First-principles data

HfV3 [P4/nmm, No. 129]
functional: PET-MAD-S 1.6 (machine-learned potential)
formation energy: 0.07 eV/atom

PY5 [R-3m, No. 166]
functional: r2SCAN+D3(BJ)-ATM
remark: doubtful: it includes the strain energy of another functional's geometry
formation energy: -0.54 eV/atom

ordered CoVSe1.5S1.5 [Pm, No. 6], 1:1 superlattice
functional: MACE-MPA-0 (machine-learned potential)
formation energy: -0.58 eV/atom

SiGeS4 [P-3m1], 2 + 2 superlattice
functional: LDA
formation energy: -0.55 eV/atom

ordered TiNiSi0.5Ge0.5 [Pmc2_1, No. 26], 4:4 superlattice
functional: PBEsol
formation energy: -0.83 eV/atom

Na2SrSeS [P-3m1], 4 + 4 superlattice
functional: PBEsol
formation energy: -1.46 eV/atom

Fe2GeMn [P4/mmm, No. 123]
functional: RPA@PBEsol
remark: doubtful: it includes the strain energy of another functional's geometry
formation energy: -0.12 eV/atom

SrZrN2 [R-3m]
functional: PET-OMat-S+D3(BJ) (machine-learned potential)
formation energy: -1.53 eV/atom

AuRhSr4 [Pmmn, No. 59], 2:2 superlattice
functional: PET-OMat-S (machine-learned potential)
formation energy: -0.35 eV/atom

ordered TiTa0.5Nb0.5 [P2_1/m, No. 11], 2:2 superlattice
functional: r2SCAN+SOC
remark: doubtful: it includes the strain energy of another functional's geometry
formation energy: 0.06 eV/atom

Zn2InGaP2O2 [Pm], 1 + 1 superlattice
functional: HSE06
remark: doubtful: it includes the strain energy of another functional's geometry
formation energy: -0.78 eV/atom

HfIr3Ni3Zr [Pmm2, No. 25], 1:1 superlattice
functional: r2SCAN
formation energy: -0.65 eV/atom

AgCd2Li2 [P4/n, No. 85], 2:2 superlattice
functional: PET-MAD-S 1.6 (machine-learned potential)
formation energy: -0.18 eV/atom

KO3Ru [Pm-3m, No. 221]
functional: vdW-DF-C09
remark: doubtful: it includes the strain energy of another functional's geometry
formation energy: -1.46 eV/atom

Nb5RuSi2 [P-4m2, No. 115]
functional: r2SCAN
formation energy: -0.51 eV/atom

FeN4Ru [P2_12_12, No. 18], 2:2 superlattice
functional: LDA
formation energy: -0.16 eV/atom